Simulation summary

Within r²SCAN+rVV10, the band of the bend of OH bonded to Hf and Si (one mode per cell) at the reacting site after the step O-H* + Hf(NEt2)4 → O-Hf(NEt2)3* + HNEt2 on α-cristobalite SiO2(101) with 4.9 single silanols per nm² (1.6 nm² cell) (remark: the product may have lower forms) is found to have a participation of the named motion in the band of 66 %.

The Sr_Hf–Ta_Hf center in monoclinic hafnia in P2_1/c, #14 (charge -2, spin 1/2, about C1 symmetry, nucleus: Sr with 7 O at 2.28 to 2.47 Å, part of the defect, 3.32 Å from the atom with the most spin) was studied in HSE06 (remark: the isotropic part lacks core polarization), where its a_iso(⁸⁷Sr) equals -0.03 MHz and its axial part (A∥ − A_iso)/2 of the ⁸⁷Sr hyperfine interaction equals -0.10 MHz.